| crystal | space group | functional | result |
|---|---|---|---|
| Li2PbSiSe4 | Cm | r²SCAN | mean Bader charge on lithium atoms 0.89 e; mean Bader charge on lead atoms 1.03 e; mean Bader charge on silicon atoms 2.26 e; mean Bader charge on selenium atoms -1.27 e |
| La2Ni3 | Immm | r²SCAN | theoretical band gap 0.00 eV |
| MgAu2Ge | P21/m | r²SCAN | density of states at the Fermi level with spin-orbit coupling 0.30 per eV per atom |
| Pd2ZnBi | P4/mmm | r²SCAN | mean atoms-in-molecules (AIM) basin volume for Pd 18.1 Å^3; mean atoms-in-molecules (AIM) basin volume for Zn 11.9 Å^3; mean atoms-in-molecules (AIM) basin volume for Bi 22.4 Å^3 |
| KCa2YBr8 | P2/m | r²SCAN+rVV10 | electron effective mass at 17° from the normal to the ab plane 2.2 m_e; electron effective mass along a direction 17° from [100] 10 m_e; effective mass of electrons along the crystallographic b axis 11 m_e |
| Ti4Mn2Si5 | Ibam | r²SCAN | mean Bader charge on titanium atoms 1.23 e; mean Bader charge on manganese atoms 0.19 e; mean Bader charge on silicon atoms -1.06 e |
| AsTeSe2 | P1 | r²SCAN+rVV10 | hole DOS effective mass 1.5 m_e; effective valence band density of states (300 K) 4.6e+19 cm^-3; VB1–VB2 splitting 0.45 eV |
| Ba2PdAu4Ge3 | P-4m2 | r²SCAN | heat of formation -0.51 eV per atom |
| C9H9N3O5 | P21 | r²SCAN+rVV10 | conduction-band density-of-states effective mass 15 m_e; CB effective density of states at 300 K 1.5e+21 cm^-3; spacing of the two lowest CBs 0.00 eV; hole mass 5.1 m_e; hole DOS effective mass 5.4 m_e; effective valence band density of states (300 K) 3.1e+20 cm^-3 |
| SrIrCuAl5 | Imm2 | r²SCAN | real part of the dielectric constant at a wavelength of 633 nm -5.7; imaginary relative permittivity (2nk) at 633 nm 21 |
| Cr2RhPt9 | P4/mmm | r²SCAN | normalized volume derivative of the magnetic moment, (V/M)(dM/dV) 1.05; bulk modulus under hydrostatic loading 243 GPa |
| Bi6TeO12 | R-3 | r²SCAN | heat of formation -1.28 eV per atom |